First-principles data

crystal & space group & theory & remark & result \\
\hline
MgRh$_2$Si & Fm$\bar{3}$m & r²SCAN & - & elastic constant C$_{11}$ 337 GPa; elastic constant C$_{12}$ 132 GPa; elastic constant C$_{44}$ 84.8 GPa \\
Sc$_5$PSe$_5$ & C2/m & r²SCAN & - & elastic constant C$_{46}$ -0.1 GPa \\
C$_{24}$H$_{24}$N$_6$O$_8$S$_2$Zn & P$\bar{1}$ & r²SCAN+rVV10 & - & elastic constant C$_{24}$ -0.7 GPa; elastic constant C$_{25}$ 3.5 GPa; elastic constant C$_{26}$ -3.0 GPa; elastic constant C$_{34}$ -28.7 GPa; elastic constant C$_{35}$ 35.0 GPa; elastic constant C$_{36}$ -10.7 GPa \\
YZrSe$_3$ & C2 & r²SCAN+rVV10 & - & elastic constant C$_{46}$ 11.5 GPa \\
MgHfRhPt & F$\bar{4}$3m & r²SCAN & elastically unstable & elastic constant C$_{11}$ 126 GPa; elastic constant C$_{12}$ 193 GPa; elastic constant C$_{44}$ 76.8 GPa \\
MgNb$_3$O$_8$ & Cm & r²SCAN & - & elastic constant C$_{46}$ 0.6 GPa \\
NbAuZnGa & Pmmm & r²SCAN & - & elastic constant C$_{11}$ 214 GPa; elastic constant C$_{12}$ 125 GPa; elastic constant C$_{13}$ 109 GPa; elastic constant C$_{22}$ 238 GPa; elastic constant C$_{23}$ 124 GPa; elastic constant C$_{33}$ 207 GPa \\
C14H18MgO6 & P21/c & r²SCAN+rVV10 & - & elastic constant C$_{46}$ 0.3 GPa \\
Y$_2$Zn$_2$Ga & C2/m & r²SCAN & - & elastic constant C$_{11}$ 109 GPa; elastic constant C$_{12}$ 59.0 GPa; elastic constant C$_{13}$ 41.9 GPa; elastic constant C$_{22}$ 116 GPa; elastic constant C$_{23}$ 55.9 GPa; elastic constant C$_{33}$ 115 GPa \\
MgAu$_2$ZnAl & P3m1 & r²SCAN & - & elastic constant C$_{11}$ 152 GPa; elastic constant C$_{12}$ 65.7 GPa; elastic constant C$_{13}$ 64.2 GPa; elastic constant C$_{33}$ 220 GPa; elastic constant C$_{44}$ 29.9 GPa; elastic constant C$_{14}$ -3.1 GPa \\
Ca$_2$PtSnO$_6$ & P2$_1$/c & r²SCAN & - & elastic constant C$_{44}$ 82.7 GPa; elastic constant C$_{55}$ 60.5 GPa; elastic constant C$_{66}$ 96.0 GPa; elastic constant C$_{15}$ -5.4 GPa; elastic constant C$_{25}$ -4.8 GPa; elastic constant C$_{35}$ 16.8 GPa \\
Hf2NbSn & P4/mmm & r²SCAN & - & elastic constant C$_{11}$ 170 GPa; elastic constant C$_{12}$ 121 GPa; elastic constant C$_{13}$ 88.6 GPa; elastic constant C$_{33}$ 194 GPa; elastic constant C$_{44}$ 77.2 GPa; elastic constant C$_{66}$ 67.3 GPa \\